First-principles data

r2SCAN+rVV10 gives K2NiTiS4 [C2/c] an electron DOS effective mass of 18 m_e, an effective density of states in the conduction band at room temperature of 2e+21 cm^-3, an energy offset of the next same-spin conduction band of 0.00 eV, a hole effective mass mp* of 10 m_e, a density-of-states mass md* for holes of 10 m_e and an effective density of states in the valence band at room temperature of 8e+20 cm^-3. DFT (r2SCAN) predicts that rhombohedral Ta2Ni3Si [R-3m] has a nearest-neighbour Ni–Si distance of 2.36 angstrom and a nearest-neighbour Ta–Ni distance of 2.77 angstrom. r2SCAN+rVV10 predicts that trigonal CsLaCdBr6 [P-31c] has an abs(CQ) for La of 3.38 MHz, a highest La NQR frequency of 0.725 MHz, a zz component of the Cd electric-field-gradient tensor in its principal axis system of -1.27 ×10²¹ V/m², a (Vxx − Vyy)/Vzz at the Cd site of 0.00, a zz component of the Br electric-field-gradient tensor in its principal axis system of 10.8 ×10²¹ V/m² and a (Vxx − Vyy)/Vzz at the Br site of 0.84. DFT (r2SCAN) gives monoclinic ZnTiSiO5 [Cc] a ⟨V_Bader⟩(Zn) of 11.0 Å³, a ⟨V_Bader⟩(Ti) of 6.9 Å³, a ⟨V_Bader⟩(Si) of 2.8 Å³ and a ⟨V_Bader⟩(O) of 14.6 Å³. DFT (r2SCAN) gives tetragonal Mn2Ge [I4/mmm] a bare Drude plasma energy of 2.95 eV, a minimum unscreened plasma energy over polarizations of 2.08 eV, a lowest bulk plasmon energy of 17.53 eV, a solar-weighted absorptance of an optically thick sample of 44 %, a VLT (10 nm film) of 23 % and a width of the hyperbolic region of 0.00 eV. DFT (r2SCAN) gives orthorhombic Ba4La4Cu4O9(BO3)3 [Pmm2] a formation energy of -2.6 eV per atom. DFT (r2SCAN) predicts that monoclinic NaTl(SeO4)2 [C2/m] has a Tl 6s orbital occupancy per atom of 0.7, a DOS-weighted average of E − E_VBM over occupied Tl 6s states of -5.75 eV, a Tl 6p orbital occupancy per atom of 0.7, a DOS-weighted average of E − E_VBM over occupied Tl 6p states of -4.22 eV, a Se 4p orbital occupancy per atom of 1.4 and a DOS-weighted average of E − E_VBM over occupied Se 4p states of -5.21 eV. DFT (r2SCAN) gives cubic TaFeIrAl [F-43m] a magnetic moment per atom of 0.0 μB per atom.